Calculated properties

At the r2SCAN+rVV10//rev-vdW-DF2 level, the splitting of surface-bound BHOCH(CH₂N(CH₃)₂)(CH₃) into surface-bound BOCH(CH₂N(CH₃)₂)(CH₃) and one hydrogen adatom on the (111) face of nickel (remark: the same calculation in rev-vdW-DF2 missed its lab check) shows an activation barrier from the adsorbed reactant of 0.15 eV.
According to PBE0-D3(BJ)//ωB97X-D3(BJ), gaseous RhOCl (name: chlorooxorhodium) (remark: the singlet is spin-contaminated, so the true gap is probably about twice this) has an electronic energy of the singlet relative to the triplet of 0.23 eV.
According to r2SCAN + T-matrix and Boltzmann transport, an Au_Si center in β-silicon nitride (1E20 defects/cm3 of charge -3, Au relaxes away from the ideal site, phonon scattering by carriers not included) (remark: this method missed its lab check on dopants that give free carriers; this method makes the pure crystal's conductivity far too high) has a mean phonon-defect scattering rate from the mass change alone (2 THz) of 8.1 ns⁻¹, a mean phonon-defect scattering rate from the mass change alone (3 THz) of 120 ns⁻¹, a mean phonon-defect scattering rate from the mass change alone (4 THz) of 450 ns⁻¹, a mean phonon-defect scattering rate from the mass change alone (6 THz) of 140 ns⁻¹, a mean phonon-defect scattering rate from the mass change alone (8 THz) of 83 ns⁻¹ and a mean phonon-defect scattering rate from the mass change alone (12 THz) of 71 ns⁻¹.
At the r2SCAN-D4//ωB97X-D3(BJ) level, F⁻ production by DEA to gas-phase GeFCl₃ with GeCl₃ as the neutral fragment (remark: not checked against measurements) shows a thermochemical threshold energy at 0 K of 1.70 eV.
At the one-shot HSE06 on r2SCAN+rVV10 orbitals and geometries level, a slab model of the orthorhombic Pca21 ZrO₂ (111) surface (free-standing, 5 cation layers) (polar along c, each face carrying 6 H₂O per 46 Å² surface cell) (remark: not checked against measurements) shows an energy of the crystal that it was cut from relative to the bulk monoclinic (P21/c) phase of 62.4 meV per cation.
According to r2SCAN+rVV10, Ta(NMe2)5 adsorbed on Ir(111), with a quarter layer of O in fcc hollows (2×2) (coverage 0.98 per nm², reacted: split into TaC10H28N5 (on Ir and O) and 2 × H (on Ir), 3 C-H bonds opened and 1 N-H bond formed) (remark: not checked against measurements; other products may be lower) has a reactive adsorption energy from the gas (negative if exothermic) of -2.95 eV.
According to rev-vdW-DF2//r2SCAN+rVV10, HfCl4 adsorbed on a full inhibitor layer of methanethiol (bound by MeSH → CH3S* + ½ H2; 6.3 per nm²), less one molecule per cell, on bare ruthenium(0001) (1.57 nm² supercell) (remark: not checked against measurements) has a molecular adsorption energy (negative if bound) of -1.45 eV.
According to r²SCAN, a Zn atom (bonded to 5 O; to 4 O without the defect; 2.54 Å from the defect) at interstitial H (charge -1; as a hydroxyl; nearest metals Zn at 2.4 Å, Zn at 2.5 Å, Zn at 2.5 Å, Ga at 2.7 Å and In at 2.8 Å) in amorphous InGaZnO_x (In/Ga/Zn molar ratio 5/1/6) (remark: such values missed their lab check; a learned potential made the glass; it may ionize in a larger cell; metals trap two of the electrons, and in HSE06 such forms are almost never as stable as charge +1; includes a lasting rearrangement of the glass; the sign means little, as η is near 1) has a quadrupole coupling C_Q of ⁶⁷Zn of -19.1 MHz and a field-gradient asymmetry η of 0.98.
According to ωB97M-V//ωB97X-D3(BJ), gaseous SnF4 (name: tin tetrafluoride) (remark: not checked against measurements) has a vertical ionization energy of 15.33 eV, an adiabatic ionization energy of 14.02 eV, a vertical electron affinity of 1.47 eV, an adiabatic electron affinity of 2.48 eV and an anion vertical detachment energy of 3.99 eV.
According to ωB97M-V//ωB97X-D3(BJ), the gas-phase abstraction Al(CH3CH(CH3)O)(CH3)2 + OH → Al(CH3CH(CH3)O)(CH2)(CH3) + H2O (remark: this method missed its lab check on activation energies; the saddle lies below the separated products) has an activation enthalpy at 298 K (from separated reactants, doublet path) of -96.5 kJ/mol.
At the transition-state theory on r2SCAN+rVV10 level, HfI4 adsorbed on a full inhibitor layer of trimethoxy(propyl)silane (bound by Si(nPr)(OMe)3 + H* → SiC5H13O2* + CH4O; 2.8 per nm²), less one molecule per cell, on amorphous SiO2 with 4.1 OH per nm² (1.45 nm² cell, gas at 10 Pa) (remark: not checked against measurements; one patch of a glass that a learned potential made; the slab has a lower form; with estimated vibrations) shows a log10 of the equilibrium fractional coverage by the intact molecule, ignoring reactions (250 °C) of -0.5.
According to unimolecular rate theory on ωB97M-V//PBE0-D3(BJ), gaseous RhCl(PF3)2 (10 Pa in 100 Pa of N2) (remark: this method missed its lab check on main-group rates; faster routes may be missing) has a log10 of an upper bound on the total one-step unimolecular decomposition rate in s⁻¹ (100 °C) of -8.5, a log10 of an upper bound on the total one-step unimolecular decomposition rate in s⁻¹ (200 °C) of -2.6, a log10 of an upper bound on the total one-step unimolecular decomposition rate in s⁻¹ (300 °C) of 1.2, a log10 of an upper bound on the total one-step unimolecular decomposition rate in s⁻¹ (400 °C) of 3.9 and a temperature at which an upper bound on the total one-step unimolecular decomposition rate reaches 0.01 s⁻¹ of 215 °C.
According to transition-state theory on r2SCAN+rVV10, (cyclopentadienyl)tris(dimethylamido)hafnium adsorbed on a full inhibitor layer of pyridine (bound by pyridine → C5H4N* + ½ H2; 4.7 per nm²), less one molecule per cell, on bare Cu(111) (1.48 nm² cell, gas at 10 Pa) (remark: not checked against measurements; with estimated vibrations) has a log10 of the equilibrium fractional coverage by the intact molecule, ignoring reactions (250 °C) of -7.2.
According to transition-state theory on optB88-vdW//r2SCAN+rVV10 (no better than guessing on published processes), the initial uptake of tetrakis(dimethylamido)hafnium after the inhibitor 1,2,4-triazole (100 Pa; a layer with a one-molecule gap in each cell wherever it stays) on clean W(110) vs. amorphous HfO₂ with 6.7 OH/nm² (precursor pressure of 10 Pa) (remark: r2SCAN+rVV10 missed its lab check on sticking probabilities; first steps on ideal surfaces, not a film's selectivity; one patch of a glass that a learned potential made; this approach missed its lab check on selectivity; uptake on W(110) may be too high) has a log10 of the uptake rate on W(110) over that on HfO2 (150 °C) of 0.4.
According to GGA-PBEsol, a pseudomorphic Os overlayer on Ta(110) (remark: the same calculation in r2SCAN+rVV10 missed its lab check on wetting) has an energy per atom to add monolayer 1 from the unstrained bulk metal (negative if it wets) of 0.25 eV, an energy per atom to add monolayer 2 from the unstrained bulk metal of 0.93 eV, an energy per atom to add monolayer 3 from the unstrained bulk metal of 0.55 eV, a change in surface energy from the first monolayer, against the bulk metal of 0.53 J/m², a binding energy per atom of the first monolayer against free atoms (positive if bound) of 9.21 eV and an energy per atom to bury the first monolayer under the substrate's top layer of -0.25 eV.
At the transition-state theory with Eckart tunneling on PW6B95-D3(BJ)//ωB97X-D3(BJ) (ωB97X-V for some structures) level, the gas-phase reaction Ru(tmm)(CO)2 + C6H5OH → RuH(OC6H5)(tmm)(CO)2 (second reactant: a molecular model of a phenolic hydroxyl; surface modeled: an oxidised carbon mask, or a resist; tmm: trimethylenemethane) (remark: not checked against measurements; in ωB97M-V at 300 °C it's limited by the product's own Gibbs energy, so only an upper bound; a species has a lower, rearranged form; a lower saddle may exist; needs a change of spin, so may be far slower; a species is a high-lying triplet, not what would really form) shows a log10 of the rate constant in cm³ molecule⁻¹ s⁻¹ (100 °C, singlet path, high-pressure limit) of -36.2, a log10 of the rate constant in cm³ molecule⁻¹ s⁻¹ (200 °C, singlet path, high-pressure limit) of -31.4, a log10 of the rate constant in cm³ molecule⁻¹ s⁻¹ (300 °C, singlet path, high-pressure limit) of -28.2 and a log10 of the rate constant in cm³ molecule⁻¹ s⁻¹ (400 °C, singlet path, high-pressure limit) of -26.0.